When the trigonal Ga3AlAs4(11-20) surface (#156) (10.1 Å thick film) is calculated with GGA-PBEsol, the ionization potential is 5.13 eV.

When a 2D sheet of rhombohedral InGaSSe (#160) (layer number N = 1) is calculated with HSE (remark: doubtful), the ionization potential is 6.36 eV.

When the wurtzite boron phosphide(10-10) surface (13.8 Å thick film) is calculated with PBE+D4, the ionization potential is 5.04 eV.

We ran optB88-vdW on the (100) surface of HfGeO4 (Cmmm) (9.8 Å film) and found that its ionization potential is 7.83 eV.

When the CuPt-ordered GaAlAs2(11-20) surface (16.1 Å thick film) is calculated with MS2, the ionization potential is 5.37 eV.

We ran r²SCAN on the (010) facet of orthorhombic silica (SiO2) (#33) (7.1 Å thick film) and found that its ionization potential is 8.24 eV. When SiO2 (amorphous) is measured, the ionisation energy is 9.4 eV.

We ran HSE on a 2D sheet of SnPt2S2Te4 and found that its ionization potential is 5.73 eV.

We ran WC on a (001) surface slab of scandium nitride (ScN) (~11 Å thick, outermost Sc replaced by In) and found that its ionization potential is 4.03 eV.

When the monoclinic wolframite scandium niobate(001) surface (7.6 Å thick film) is calculated with GGA-PBEsol, the ionization potential is 6.52 eV.

We ran GGA-PBEsol on the (110) surface of Sc2GaN3 (I4/mmm) (8.8 Å film) and found that its ionization potential is 3.90 eV.

When a sheet of BiSbTe3 (R3m) (1 layer) is calculated with SCAN, the ionization potential is 5.20 eV.

We ran HSE06@PBE on a (110) film of InP (about 8 Å thick) and found that its ionization potential is 5.63 eV.

When a 2D sheet of indium(I) iodide (InI) is calculated with HSE, the ionization potential is 5.24 eV.

We ran DFT-LDA on the orthorhombic Al5PAs4(100) surface (#44) (6.0 Å thick film) and found that its ionization potential is 5.56 eV.

We ran GGA-PBE on the zinc-blende SnGe(110) surface (4.4-Å-thick slab passivated with hydrogen) and found that its ionization potential is 4.94 eV.

When a sheet of AlN is calculated with GGA-PBE, the ionization potential is 5.32 eV.

When the orthorhombic Y2Sc3N5(010) surface (#71) (9.3 Å thick film) is calculated with r²SCAN, the ionization potential is 3.39 eV.

When the tetragonal Cs2PdI6(100) surface (#139) (13.8 Å thick film) is calculated with HSE06@PBE, the ionization potential is 6.59 eV.

We ran r²SCAN on a 2D sheet of Ga8TeSe3S4 (remark: doubtful) and found that its ionization potential is 6.13 eV.

We ran r²SCAN on the (100) surface of HfSnO4 (Cmmm) (13.4 Å film) and found that its ionization potential is 7.76 eV.

We ran GGA-PBEsol on the tetragonal CuIn2PS2(100) surface (#119) (4.0 Å thick film) and found that its ionization potential is 5.07 eV.

When the monoclinic Y2ScInN4(010) surface (#12) (8.4 Å thick film) is calculated with GGA-PBEsol, the ionization potential is 3.54 eV.

We ran GGA-PBEsol on the rock-salt barium telluride(110) surface (#225) (9.8 Å thick film) and found that its ionization potential is 4.05 eV. In experiments on BaTe (cubic, Fm-3m), the ionisation energy is 4.8 eV (298 K, photoelectric threshold).

We ran DFT-LDA on the orthorhombic Al2SeS(100) surface (#31) (7.5 Å thick film) and found that its ionization potential is 5.44 eV.

We ran GGA-PBEsol on the orthorhombic GaAl2N3(010) surface (#44) (4.7 Å thick film) and found that its ionization potential is 5.39 eV.

We ran r²SCAN on the (11-20) surface of LiCuClBr (P3m1) (7.8 Å film) and found that its ionization potential is 5.40 eV.

We ran GGA-PBE on the tetragonal TiSnO4(100) surface (#119) (5.8 Å thick film) and found that its ionization potential is 6.34 eV.

We ran DFT-LDA on a 2D sheet of alpha-tin monoxide (#129) (3-layer slab) and found that its ionization potential is 4.59 eV. When SnO (P4/nmm) is measured, the ionisation energy is 4.65 eV (film, p-type, measured in air, photoelectron spectroscopy in air).

We ran HSE on a 2D sheet of monoclinic Sn4S7Se (#6) (2-layer slab) (remark: doubtful) and found that its ionization potential is 7.18 eV.

When the rhombohedral Zn2STe(11-20) surface (#160) (8.1 Å thick film) is calculated with HSE06@PBE, the ionization potential is 6.00 eV.

We ran LAK on S substituting for P in a sheet of AgBiPCl (under +1% of biaxial strain in its plane, 25% S) (remark: doubtful) and found that its ionization potential is 3.79 eV.

When the (0001) surface of AgCu3O2 (R-3m) (9.4 Å film) is calculated with DFT-LDA, the ionization potential is 5.90 eV.